When an ordered monolayer of the carboxylic acid C3H6O2 (R-COOH → RCOO* + ½ H2, R = ethyl) on pristine (0001) facet of Co (surface density 4.76 molecules per nm², 1 in each cell) is calculated with r²SCAN+rVV10 on rev-vdW-DF2 geometries (remark: not checked against measurements), the reaction energy per molecule relative to the uncoated surface and gas-phase molecules (negative = favorable) is -1.24 eV and the φ (uncoated substrate) is 5.11 eV. When an ordered monolayer of the sulfonic acid C6H6O3S (R-SO3H → RSO3* + H*, R = phenyl, H* on a surface anion) on bare monoclinic WO3(001) (3.69 molecules per nm², 2 per cell) is calculated with rev-vdW-DF2 (remark: not checked against measurements; protons moved, so the layer isn't quite the equation's product), the reaction energy per molecule relative to the uncoated surface and gas-phase molecules (negative = favorable) is -1.52 eV and the grafting energy per unit area from the vapour onto the ungrafted surface (negative = favourable) is -5.6 eV/nm². When an ordered monolayer of the amine C8H19N (R-NH2 → RNH2*, R = octyl) on bare W(110) (4.04 molecules per nm², 2 per cell) is calculated with r²SCAN+rVV10 on rev-vdW-DF2 geometries (remark: not checked against measurements), the reaction energy per molecule relative to the uncoated surface and gas-phase molecules (negative = favorable) is -1.83 eV and the φ (uncoated substrate) is 5.02 eV. We ran r²SCAN+rVV10 on rev-vdW-DF2 geometries on an ordered monolayer of the thiol C18H38S (R-SH → RS* + ½ H2, R = octadecyl) on bare Cu(100) (5.26 molecules per nm², 2 per cell) (remark: not checked against measurements; without the metal adatoms that real thiolates bind) and found that its reaction energy per molecule relative to the uncoated surface and gas-phase molecules (negative = favorable) is -3.21 eV. When an ordered monolayer of the aminosilane C10H17NSi (O-H* + R-SiMe2(NMe2) → O-SiMe2R* + HNMe2, R = phenyl) on hydroxylated α-Al2O3(0001), with 15.3 bridging OH per nm² (3.41 molecules per nm², 2 per cell) is calculated with r²SCAN+rVV10 on rev-vdW-DF2 geometries (remark: not checked against measurements; includes a rearrangement of the surface), the reaction energy per molecule relative to the uncoated surface and gas-phase molecules (negative = favorable) is 0.72 eV. We ran rev-vdW-DF2 on an ordered monolayer of the silanetriol C4H12O3Si (O-H* + R-Si(OH)3 → O-Si(OH)2R* + H2O, R = butyl) on silanol-terminated (101) alpha-cristobalite SiO2 with 4.9 Q³ Si-OH sites per nm² (surface density 4.9 molecules per nm², 2 in each cell) (remark: not checked against measurements; the silanes aren't cross-linked) and found that its reaction energy per molecule relative to the uncoated surface and gas-phase molecules (negative = favorable) is -0.96 eV and its grafting energy per unit area from the vapour onto the ungrafted surface (negative = favourable) is -4.7 eV/nm². We ran optB88-vdW on rev-vdW-DF2 geometries on an ordered monolayer of the sulfonic acid C18H38O3S (R-SO3H → RSO3* + H*, R = octadecyl, H* on a surface anion) on bare (001)-oriented monoclinic HfO2 surface (surface density 2.53 molecules per nm², 2 in each cell) (remark: not checked against measurements; includes a rearrangement of the surface) and found that its reaction energy per molecule relative to the uncoated surface and gas-phase molecules (negative = favorable) is -5.03 eV. When an ordered monolayer of the phosphonic acid C8H19O3P (R-PO(OH)2 → RPO3H* + ½ H2, R = octyl) on pristine (110) facet of Mo (surface density 3.58 molecules per nm², 1 in each cell) is calculated with rev-vdW-DF2 (remark: not checked against measurements), the reaction energy per molecule relative to the uncoated surface and gas-phase molecules (negative = favorable) is -3.27 eV, the grafting energy per unit area from the vapour onto the ungrafted surface (negative = favourable) is -11.7 eV/nm² and the φ (uncoated substrate) is 4.86 eV. When an ordered monolayer of the carboxylic acid C3H6O2 (R-COOH → RCOO* + ½ H2, R = ethyl) on pristine (0001) facet of Ru (surface density 4.54 molecules per nm², 2 in each cell) is calculated with rev-vdW-DF2 (remark: not checked against measurements), the reaction energy per molecule relative to the uncoated surface and gas-phase molecules (negative = favorable) is -1.55 eV, the grafting energy per unit area from the vapour onto the ungrafted surface (negative = favourable) is -7.0 eV/nm² and the φ (uncoated substrate) is 5.33 eV. We ran BEEF-vdW on rev-vdW-DF2 geometries on an ordered monolayer of the phosphonic acid C12H11O3P (R-PO(OH)2 → RPO3H* + H*, R = biphenyl-4-yl, H* on a surface anion) on unfunctionalized Cu2O(111) (surface density 4.84 molecules per nm², 3 in each cell) (remark: not checked against measurements; a non-stoichiometric surface may be more stable; not every molecule is bonded to the surface; protons moved, so the layer isn't quite the equation's product; includes a rearrangement of the surface) and found that its reaction energy per molecule relative to the uncoated surface and gas-phase molecules (negative = favorable) is -1.81 eV. We ran BEEF-vdW on rev-vdW-DF2 geometries on an ordered monolayer of the phosphonic acid C6H7O3P (R-PO(OH)2 → RPO3H* + ½ H2, R = phenyl) on bare Ta(110) (5.21 molecules per nm², 2 per cell) (remark: not checked against measurements; a proton has passed between the heads, so the equation gives their average form) and found that its reaction energy per molecule relative to the uncoated surface and gas-phase molecules (negative = favorable) is -2.28 eV. When an ordered monolayer of the thiol C11H24OS (R-SH → RS* + H*, R = 11-hydroxyundecyl, H* on a surface anion) on pristine anatase TiO2(101) (surface density 5.17 molecules per nm², 2 in each cell) is calculated with BEEF-vdW on rev-vdW-DF2 geometries (remark: not checked against measurements; protons moved, so the layer isn't quite the equation's product), the reaction energy per molecule relative to the uncoated surface and gas-phase molecules (negative = favorable) is -1.00 eV. We ran optB88-vdW on rev-vdW-DF2 geometries on an ordered monolayer of the alkene C14H25F3 (Si-H* + R-CH=CH2 → Si-CH2CH2R*, R = 12,12,12-trifluorododecyl) on H-capped Si(111) (every first-layer Si bearing a single H) (surface density 3.13 molecules per nm², 2 in each cell) (remark: not checked against measurements) and found that its reaction energy per molecule relative to the uncoated surface and gas-phase molecules (negative = favorable) is -2.74 eV. We ran rev-vdW-DF2 on an ordered monolayer of the phosphonic acid C8H19O3P (R-PO(OH)2 → RPO3* + H2, R = octyl) on pristine (111) facet of Au (surface density 3.43 molecules per nm², 1 in each cell) (remark: not checked against measurements; without the herringbone reconstruction) and found that its reaction energy per molecule relative to the uncoated surface and gas-phase molecules (negative = favorable) is 0.65 eV, its grafting energy per unit area from the vapour onto the ungrafted surface (negative = favourable) is 2.2 eV/nm² and its φ (uncoated substrate) is 5.47 eV. When an ordered monolayer of the alkyne C14H26 (R-C≡CH → RCC* + ½ H2, R = dodecyl) on unfunctionalized TiN(100) (surface density 3.74 molecules per nm², 1 in each cell) is calculated with optB88-vdW on rev-vdW-DF2 geometries (remark: not checked against measurements), the reaction energy per molecule relative to the uncoated surface and gas-phase molecules (negative = favorable) is -1.75 eV. When an ordered monolayer of the thiol C10H5F17S (R-SH → RS* + H*, R = 1H,1H,2H,2H-perfluorodecyl, H* on a surface anion) on bare wurtzite ZnO(10-10) (surface density 1.99 molecules per nm², 1 in each cell) is calculated with rev-vdW-DF2 (remark: not checked against measurements), the reaction energy per molecule relative to the uncoated surface and gas-phase molecules (negative = favorable) is -2.57 eV and the grafting energy per unit area from the vapour onto the ungrafted surface (negative = favourable) is -5.1 eV/nm².